[HSEsol] calcium rhodium phosphide (CaRh₂P₂) in I4/mmm, As_P defect, x_As = 25%: density of states within about 0.4 eV of the Fermi level = 0.405 states/eV per atom
[HSE] LiAl₂Pt₃Pd₆ intermetallic in C2/m: density of states within about 0.4 eV of the Fermi level = 0.592 states/eV per atom, energy of mixing from LiPtPd2 and AlPtPd2 in the P4/mmm structure = 0.713 meV/atom
[HSE] niobium gallium antimonide (Nb₅GaSb₂) in C2/c, V_Sb⁰ defect, 32-atom host supercell: density of states within about 0.4 eV of the Fermi level = 0.479 states/eV per atom
[AM05] magnesium antimonide (Mg₇Sb) in P-6m2, In_Mg defect (site 2 of 3), 1 out of 42: density of states within about 0.4 eV of the Fermi level = 0.409 states/eV per atom
[GGA-PBEsol] lanthanum ytterbium oxide (LaYbO₃) in Pnma, V_Yb⁰ defect, 40-atom host supercell (remark: doubtful): density of states within about 0.4 eV of the Fermi level = 1.841 states/eV per atom
[r2SCAN+SOC] hafnium zirconium titanium silicide (HfZrTi₂Si₈) in Pmm2, Sc_Zr defect, 1 out of 4: density of states within about 0.4 eV of the Fermi level = 0.233 states/eV per atom
[HSEsol] Hf5ZrC4N2 in P3m1: density of states within about 0.4 eV of the Fermi level = 0.137 states/eV per atom
[r²SCAN] Hf₂Ir₅Pt intermetallic in Pbam: density of states within about 0.4 eV of the Fermi level = 0.545 states/eV per atom
[GGA-PBEsol] Ta2MoRh9 in P4/mmm, neutral Ta vacancy, 48-atom cell: density of states within about 0.4 eV of the Fermi level = 0.695 states/eV per atom
[LDA] CuSbSnS₄ in Imma: density of states within about 0.4 eV of the Fermi level = 0.261 states/eV per atom
[EV93] Pd2Ni in P-1: density of states within about 0.4 eV of the Fermi level = 1.409 states/eV per atom, spin polarisation near the Fermi level = -55.90 %, largest spin moment on one atom = 0.908 μB
[GGA-PBEsol] magnesium copper tin telluride (MgCu₂SnTe₄) in P-42m (remark: doubtful: the average over energy may be far from the value at the Fermi level itself, and can even change the other way): density of states within about 0.4 eV of the Fermi level = 0.219 states/eV per atom
[r2SCAN+SOC] magnesium ruthenium rhodium silicide (MgRuRhSi) in F-43m, Ga_Si defect, 1 out of 8: density of states within about 0.4 eV of the Fermi level = 0.395 states/eV per atom
[r²SCAN] MnFe2Ni2 in P4/mmm: density of states within about 0.4 eV of the Fermi level = 0.622 states/eV per atom, spin polarisation near the Fermi level = -51.50 %, largest spin moment on one atom = 3.681 μB
[r²SCAN] RhPt8 in I4/mmm: density of states within about 0.4 eV of the Fermi level = 1.538 states/eV per atom
[rev-vdW-DF2] Ta₂V₂GeSi in P4mm: density of states within about 0.4 eV of the Fermi level = 0.567 states/eV per atom
[GGA-PBEsol] zirconium niobium nitride (ZrNb₅N₆) in P-6m2, O_N defect (site 1 of 3), 1 out of 24: density of states within about 0.4 eV of the Fermi level = 0.254 states/eV per atom
[LDA] sodium titanium selenide (NaTi₅Se₈) in C2/m, V_Ti⁰ defect (site 3 of 3), 28-atom host supercell: density of states within about 0.4 eV of the Fermi level = 0.617 states/eV per atom
[HSE] Mg₂Rh₃In intermetallic in P4/mmm, Al_In defect, 1 out of 4: density of states within about 0.4 eV of the Fermi level = 0.316 states/eV per atom
[r²SCAN] Mg3AgIn12 in P4/mmm, neutral N interstitial, 32-atom cell: density of states within about 0.4 eV of the Fermi level = 0.379 states/eV per atom
[SCAN+rVV10] tantalum niobium nitride (Ta₅NbN₃) in R3: density of states within about 0.4 eV of the Fermi level = 0.409 states/eV per atom
[HSE] In₅N₂PAs₂ in Cm, Sn_As defect, 1 out of 6: density of states within about 0.4 eV of the Fermi level = 0.065 states/eV per atom
[GGA-PBEsol] PtPd3Al3Ge in R3, Li substituting for Pd, 1 in 12: density of states within about 0.4 eV of the Fermi level = 0.280 states/eV per atom
[HSEsol] vanadium palladium antimonide (VPd₆Sb) in P4/mmm, Sb_V⁰ defect, 32-atom host supercell: density of states within about 0.4 eV of the Fermi level = 0.310 states/eV per atom, spin polarisation near the Fermi level = 15.63 %, net spin moment of the cell = 6.665 μB, largest spin moment on one atom = 2.084 μB